DFT results

Calculations on Li2CuAgGa4S8 in Amm2 with DFT (LDA) (remark: doubtful: it includes the strain energy of another functional's geometry) yield a ΔH_mix relative to LiCuGa2S4 (I-42m) and LiAgGa2S4 (I-42m) of 5.191 meV atom⁻¹.